Computed values

## RbTl₂NbSe₄ (space group I4̄2m), at 2 GPa
HSE06 results
remark: without LO-TO splitting
highest optical phonon frequency at Γ: 323 cm⁻¹

## Hf₂FeRh (space group P4/mmm)
PBEsol results
magnetic moment: 0.2 μB per atom

## MgYCuZn (space group F4̄3m), on the lattice of MgScCuZn
SCAN results
DOS near E_F (about ±0.2 eV): 0.443 states/eV per atom
average Fermi velocity: 5.799 10⁵ m/s

## NbCuZn (space group P6̄m2)
PBEsol results
resistivity ρ at 300 K: 35 uOhm cm

## Hf₂SnS₄Te₂ (space group Cm)
rVV10 results
atomic volume: 28 Å^3/atom

## LiNaAg₂I₄ (space group I4̄2m)
PBEsol results
m_e*: 0.25 m_e

## SrCaLa2Pd4As4 (space group C2/m)
PBEsol results
longitudinal sound velocity v_l (polycrystalline): 4.298 km/s
aggregate shear-wave velocity V_S: 2.221 km/s
Debye temperature from elastic wave velocities: 265.0 K

## Au₂P₂TeSe₃ (space group P1)
HSE06+D3(BJ) results
atomic volume: 23 Å^3/atom

## Sn₄TiS₄Se₆ (space group P3m1), at 4 GPa
HSE06+D3(BJ) results
computed smallest direct gap: 0.829 eV

## H₄PbNCl₃ (space group R3), at 4 GPa
HSE06 results
computed smallest direct gap: 3.395 eV

## LiCo2Si (space group Fm-3m), on the lattice of LiRh2Si
PBEsol+DMFT results
largest long-lived d-shell local moment in the paramagnetic state: 0.227 Bohr magnetons
largest equal-time local magnetic moment of any d shell: 1.421 Bohr magnetons
quasi-particle mass in units of the bare band mass: 1.596

## Ti₂PtIrCu₂Al₂ (space group P4̄m2)
SevenNet-0 (machine-learned potential) results
remark: doubtful: it relaxed to a cell whose proportions differ from the given one's by over 8%; without LO-TO splitting
highest optical phonon frequency at Γ: 265 cm⁻¹

## TiHfSb (space group I4mm), on the lattice of TiNbSb
r²SCAN results
ρ_ab (phonon-limited, 300 K): 55.81 uOhm cm
phonon-limited electrical resistivity ρ_c at 300 K: 29.20 uOhm cm
λ_e-ph: 0.411
electron mean free path (EMFP) at 300 K: 3.568 nm

## MgSc2Co2 (space group Immm), at 1.5 GPa
TM results
atomic volume: 16 Å^3/atom

## InGa₃P₂Sb₂ (space group P4̄m2)
HSE06 results
remark: doubtful: it includes the strain energy of another functional's geometry
ΔH_f: -0.3 eV/atom

## MnGaGe (space group P4/nmm), -1.2% biaxial strain in the (100) plane
r²SCAN+rVV10 results
computed band gap E_g: 0.0 eV